## Hf2TiMoSi4 [Pmmm, No. 47]
DFT-PBE results
a-axis lattice constant: 3.701 Å
lattice parameter b: 4.595 Å
c lattice constant: 7.546 Å
volumetric mass density: 7.934 g cm⁻³
average nearest-neighbor distance: 2.607 Å
minimum first-shell distance around Si: 2.560 Å